Simulation summary

When a free-standing (100) film of 3 cation layers cut from tetragonal (P42/nmc) HfO2 (indexed on a 3.6 × 3.6 × 5.2 Å cell, bare) is calculated with PBEsol on r²SCAN+rVV10 geometries (remark: not checked against measurements; the film left that phase as it relaxed, and what it became depends on the search), the absolute vacuum-level difference between the two surfaces is 0.47 eV.
We ran LDA on r²SCAN+rVV10 geometries on a nonpolar o-phase (Pbcn) Hf0.5Zr0.5O2 (111) film with 5 layers of metal ions and vacuum on both sides (orientation given in the axes of a 4.9 × 5.7 × 5.2 Å cell, Hf planes alternating with Zr planes, 1 HF per surface, in-plane cell area 48 Å²) (remark: not checked against measurements; it may have no barrier to the lower form; sensitive to the arrangement of H; only metastable) and found that its absolute vacuum-level difference between the two surfaces is 0.08 eV.